crystal & method & migration barrier [eV] \\
\hline
S diffusion along the Si²⁺-O-Si³⁺ bridge (no. 11, bond angle 135°) in model C of the Si(110)/SiO$_2$ interface & HSE06 & 0.85 \\